crystal  space group  functional  result
NbWMoSe₆ (niobium tungsten molybdenum selenide)  Cm, No. 8  HSE06+D3(BJ)  density of states within about 0.2 eV of the Fermi energy 0.314 states/eV per atom
Zr2Nb2Cr6CoNi  P2/m  MACE-MPA-0 (machine-learned potential)  cell volume per atom 14.3 Å^3/atom